DFT results

We ran r2SCAN meta-GGA on rhombohedral AgRuO3 [R-3c, rhombohedral] and found that its mean spins with what they induce (Ru) is 2.47 μB.
When monoclinic Tl2Co3RuF12 [C2/m, monoclinic] is calculated with r2SCAN+U, the mean spins with what they induce (Ru) is 2 μB.
When tetragonal LaGdV2O8 [I-4m2, tetragonal] is calculated with r2SCAN meta-GGA, the mean spins with what they induce (Gd) is 7 μB.
When cubic Ba2ScRuO6 [Fm-3m, cubic] is calculated with r2SCAN meta-GGA, the mean spins with what they induce (Ru) is 2.87 μB.
We ran r2SCAN+U on monoclinic Ca2V(PO4)(P2O7) [P21/c, monoclinic] and found that its mean spins with what they induce (V) is 2 μB.
When rhombohedral Sr2MgRuO6 [R-3, rhombohedral] is calculated with r2SCAN meta-GGA, the mean spins with what they induce (Ru) is 1.98 μB.
When monoclinic CsTlCo2Br6 [C2/c, monoclinic] is calculated with r2SCAN+U+rVV10, the mean spins with what they induce (Co) is 3 μB.
We ran r2SCAN+U+rVV10 on TiH2I3 [P63/mmc] and found that its mean spins with what they induce (Ti) is 1 μB.
When tetragonal CuMoSbO6 [P42nm, tetragonal] is calculated with r2SCAN meta-GGA, the mean spins with what they induce (Cu) is 0.77 μB and the mean spins with what they induce (Mo) is 0.77 μB.
When EuCo2Al9 [P6/mmm] is calculated with r2SCAN+U, the mean spins with what they induce (Eu) is 7.01 μB.
We ran r2SCAN meta-GGA on VRh4Zn2Ge [P4/mmm] and found that its mean spins with what they induce (V) is 1.36 μB.
When monoclinic MgCoSi2O6 [C2/c, monoclinic] is calculated with r2SCAN+U, the mean spins with what they induce (Co) is 3 μB.
We ran r2SCAN meta-GGA on trigonal Sr3Fe2PtO9 [P-3m1, trigonal] and found that its mean spins with what they induce (Fe) is 4.53 μB.
When hexagonal TaMnP [P-62m, hexagonal] is calculated with r2SCAN meta-GGA, the mean spins with what they induce (Mn) is 2.26 μB.
We ran r2SCAN+rVV10 on FeIn2Te4 [I-42m] and found that its mean spins with what they induce (Fe) is 4 μB.
When MgVBr4 [P2/m] is calculated with r2SCAN+U+rVV10, the mean spins with what they induce (V) is 3 μB.
We ran r2SCAN+U+rVV10 on monoclinic Rb2FeI4 [P21, monoclinic] and found that its mean spins with what they induce (Fe) is 4 μB.
We ran r2SCAN meta-GGA on hexagonal HoCo3B2 [P6/mmm, hexagonal] and found that its mean spins with what they induce (Co) is 0.41 μB.
When tetragonal Rb2KNiF6 [I4/mmm, tetragonal] is calculated with r2SCAN+U, the mean spins with what they induce (Ni) is 1 μB.
When Ba3CaPt2O9 [P-3m1] is calculated with r2SCAN meta-GGA, the mean spins with what they induce (Pt) is 1 μB.
When orthorhombic AgCrSnS4 [Imma, orthorhombic] is calculated with r2SCAN meta-GGA, the mean spins with what they induce (Cr) is 3 μB.
When monoclinic Mg2CrO4 [C2/c, monoclinic] is calculated with r2SCAN+U, the mean spins with what they induce (Cr) is 2 μB.
When orthorhombic NdFeO3 [Pnma, orthorhombic] is calculated with r2SCAN meta-GGA, the mean spins with what they induce (Fe) is 4.71 μB.
We ran r2SCAN meta-GGA on rhombohedral Y4ScAl2 [R-3m, rhombohedral] and found that its mean spins with what they induce (Sc) is 1 μB.